Simulation summary

AlSb (F-43m) with Be on 6.25% of the Al sites (1.1×10²¹ cm⁻³), periodic array of neutral dopants, at the undoped r2SCAN+rVV10 lattice, no spin-orbit coupling | HSE06 on r²SCAN geometries (remark: this method missed its lab check) | calculated ΔE$_g$ (undoped host, same hole density, jellium background): 0.010 eV | optical effective mass for the same hole doping modelled by a uniform neutralising background instead of dopants: 0.437 mₑ | unscreened Drude plasma frequency of the pure host with equivalent jellium-compensated hole doping: 1.84 eV
polar orthorhombic (Pca21) HfO2 with Y on 6.25% of the cation sites and P on 6.25% of the cation sites, stress-free, one quasi-random Hf28Y2P2O64 cell, single domain, axis 1 the long one and 3 along the polarization as counted from fluorite | r2SCAN (remark: not checked against measurements) | stiffness tensor element c$_{11}$: 274 GPa | stiffness tensor element c$_{22}$: 333 GPa | stiffness tensor element c$_{33}$: 344 GPa | stiffness tensor element c$_{23}$: 119 GPa | stiffness tensor element c$_{13}$: 97 GPa | stiffness tensor element c$_{12}$: 115 GPa
gas-phase dissociation WCl5(thf)⁺ → WCl4(thf) + Cl⁺, thf: tetrahydrofuran | ωB97M-V//ωB97X-D3(BJ) (remark: not checked against measurements; far from the other functionals) | 0 K dissociation energy: 7.51 eV
SiH$_3$SiH$_2$ on silicon-terminated tetragonal WSi$_2$(112) with a pre-existing CO coverage of 9.6 per nm², simulation cell of 1.24 nm² in the surface plane | rev-vdW-DF2 (remark: the surface itself rearranges; the layer rearranges into a lower form than its reference; an adsorbed state may be short-lived; the layer has a lower arrangement that the search missed; the search may have missed a lower arrangement of the layer; may include a further rebuilding of the surface; the layer is metastable) | Bader charge on the adsorbate (net): 0.22 e | adsorption-induced work function change: 0.04 eV | upper end of the adsorbate's harmonic vibrational spectrum: 2204 cm⁻¹
a-InGaZnO (In:Ga:Zn = 2:1:3), O atom (neighbours In at 2.03 Å (which has 6 O), In at 2.19 Å (6 O), In at 2.20 Å (6 O), In at 2.35 Å (5 O)), defect-free, melt-quenched sample 2, broadened by 1 eV, energy scale aligned to the experimental peak of ZnO | r²SCAN with half a core hole (remark: not checked against measurements; a learned potential made the glass) | σ$_{peak}$ (O K-edge absorption, 1st of 3 peaks): 1.15 Mb | oxygen K-edge photoabsorption cross section at peak 2 of 3: 1.00 Mb | O K-edge XAS peak height (absolute cross section, 3rd of 3 peaks): 0.77 Mb
the reaction CH3NH2* → CH3NH* + H* on Si-terminated Mo5Si3(110) | r²SCAN+rVV10//rev-vdW-DF2 (remark: not checked against measurements) | ΔE$_{rxn}$ (species adsorbed separately): -0.92 eV
Ge [#227], C_i at the core of the undissociated screw dislocation, Burgers vector 1/2⟨110⟩, line along ⟨110⟩, core structure: glide set, reconstructed with a double period, one defect per 16.1 Å of line | r2SCAN | nearest-neighbour distance of C in the bulk, charge state 0: 1.83 Å | Löwdin partial charge of C in the bulk for the 0 charge state: -0.85 e | relaxation volume in the bulk, charge state 0: 12.7 Å³
gas-phase abstraction Rh(MeCp)(chd) + O → Rh(cyclo[C(CH2)CHCHCHCH])(chd) + OH, chd: 1,3-cyclohexadiene | ωB97M-V//ωB97X-D3(BJ) | Eckart tunnelling correction κ for the highest-energy TS at 100 °C: 1 | Eckart tunnelling correction κ for the highest-energy TS at 200 °C: 1 | Eckart tunnelling correction κ for the highest-energy TS at 300 °C: 1 | Eckart tunnelling correction κ for the highest-energy TS at 400 °C: 1